First-principles data

At the PBEsol ΔSCF on r²SCAN geometries level, Cl at the O position (ClO) in beta-Ga2O3 (charge +1, on the O site with 3 Ga at 1.84 to 1.94 Å, atom: Ga with 3 O at 1.80 to 1.81 Å and 1 Cl at 2.27 Å, 2.3 Å from the defect) (remark: such values missed their lab check, which had only other elements) shows a core-level Ga 2p binding-energy shift (relative to the same site in the perfect crystal) of 0.89 eV and a core-level Ga 2p binding-energy shift (relative to the mean over Ga's sites in the perfect crystal) of 0.96 eV.
At the LAK ΔSCF on r²SCAN geometries level, a Ga atom (neighbours O at 1.83, 1.86, 1.86 and 1.89 Å; nearest metal Zn at 2.83 Å) in amorphous ternary oxide containing gallium and zinc in a mole ratio of 1 to 5 (sample 2, generated by quenching, no defect introduced) (remark: not checked against measurements; a learned potential made the glass) shows a core-level Ga 2p binding-energy shift (relative to its element's mean in the defect-free film) of 0.09 eV.
According to HSE06 ΔSCF, a Ga atom (bonded to 4 O at 1.79 to 1.94 Å; 5.2 Å into the amorphous InGaZn4O7 from the interface) in a stack of a-HfO2 on a-InGaZn4O7 (remark: atoms' shifts narrowly missed their lab check; one small model of the interface) has a core-level Ga 2p binding-energy shift (relative to the mean line inside the amorphous InGaZn4O7) of 0.18 eV.
At the LAK ΔSCF on r²SCAN geometries level, a Ga atom (neighbours O at 1.84, 1.86, 1.90, 2.06 and 2.23 Å; nearest metal Ga at 2.86 Å) in amorphous phase of In-Ga-Zn-O with 2:1:1 cation stoichiometry (sample 1, generated by quenching, no defect introduced) (remark: not checked against measurements; a learned potential made the glass) shows a core-level Ga 2p binding-energy shift (relative to its element's mean in the defect-free film) of 0.33 eV.